| formula | symmetry | case | functional | remark | result |
|---|---|---|---|---|---|
| Sr-Zn-Sn compound Sr₃Zn₂Sn₂ | Immm, #71 | - | BEEF-vdW | - | DOS within ~0.2 eV of EF 0.454 states/eV per atom |
| Ca-Zn-Al compound CaZn₂Al₂ | P4/nmm, #129 | - | DFT-PBEsol | doubtful | DOS within ~0.2 eV of EF 0.333 states/eV per atom |
| Mg5In | Amm2 | (100) surface, 6.5 Å film | DFT-HSE06 | - | DOS within ~0.2 eV of EF 0.439 states/eV per atom |
| Au-Ga-Sn compound Au₃GaSn | P2₁/m, #11 | - | HSE12s+SOC | - | DOS within ~0.2 eV of EF 0.306 states/eV per atom |
| La-Ir-Zn compound LaIrZn | Pnma, #62 | (1 0 0) surface, 10.6 Å film | mTASK | - | DOS within ~0.2 eV of EF 0.417 states/eV per atom |
| La-Fe-Al compound LaFeAl₄ | Pmma, #51 | (0 0 1) surface, 6.9 Å film | DFT-r2SCAN | - | DOS within ~0.2 eV of EF 0.498 states/eV per atom; spin polarisation of the electronic states near the Fermi level -50.05 %; maximum atom-resolved spin moment 2.004 Bohr magnetons |
| Bi₂SbTe | R3̄m, #166 | - | SOGGA | - | DOS within ~0.2 eV of EF 0.648 states/eV per atom; mean carrier speed at the Fermi energy 10.08 10⁵ m/s |
| Mo-Pt-Pd-Ni compound MoPtPdNi | P4mm, #99 | (1 1 0) surface, 7.7 Å film | r2SCAN+rVV10 | - | DOS within ~0.2 eV of EF 1.099 states/eV per atom |
| Mg-Zn-Ga compound MgZnGa | C2/m, #12 | - | DFT-PBEsol | - | DOS within ~0.2 eV of EF 0.310 states/eV per atom; isotropic shear modulus μ (Hill approximation) 18.15 GPa; Young's modulus (Voigt–Reuss–Hill average) 49.61 GPa; ν (Hill average) 0.367; polycrystalline longitudinal elastic wave velocity vl 4.118 km s⁻¹; transverse elastic wave velocity in the polycrystal 1.890 km s⁻¹ |
| W-Fe-Pt compound WFePt₂ | P4/mmm, #123 | (1 1 0) surface, 3.8 Å film | DFT-r2SCAN | - | DOS within ~0.2 eV of EF 0.690 states/eV per atom; maximum atom-resolved spin moment 3.355 Bohr magnetons |
| Sc₃GeTe₂(0 1 0) slab | C2/c, #15 | 6.0 Å film | SOGGA | - | DOS within ~0.2 eV of EF 0.596 states/eV per atom |
| Y-Pt-Ag compound YPtAg | Cmcm, #63 | (0 1 0) surface, 14.3 Å film | DFT-PBEsol | - | DOS within ~0.2 eV of EF 0.480 states/eV per atom |
| Ir2ZnAl | - | (110) film, about 13 Å thick | HISS | doubtful | DOS within ~0.2 eV of EF 0.272 states/eV per atom |
| Nb-Pd compound Nb₃Pd | Cmmm, #65 | (0 1 0) surface, 4.4 Å film | DFT-r2SCAN | - | DOS within ~0.2 eV of EF 0.863 states/eV per atom |
| FeIr2Pt | - | (100) film, about 8 Å thick | MS-B86bl | - | DOS within ~0.2 eV of EF 0.958 states/eV per atom; spin polarisation of the electronic states near the Fermi level -12.38 %; maximum atom-resolved spin moment 3.209 Bohr magnetons |
| Sc₄AsS₃(1 0 0) slab | I4/mmm, #139 | 5.2 Å film | r2SCAN+D3(BJ)-ATM | doubtful | DOS within ~0.2 eV of EF 0.502 states/eV per atom |